Simulation summary

## alpha-alumina (space group R-3c, #167), vacancy–magnesium defect pair ($\mathrm{V_{O}}$–$\mathrm{Mg_{Al}}$), charge +1, atom: Al with 5 O at 1.78 to 1.94 Å, 2.2 Å from the defect
r2SCAN ΔSCF results
remark: such values missed their lab check, which had only other elements
Al 2p core-level shift relative to the perfect crystal: 0.72 eV
initial-state component of the aluminum 2p XPS chemical shift, referenced to the defect-free host: 0.74 eV
final-state contribution to the Al 2p core-level shift relative to the perfect crystal: -0.02 eV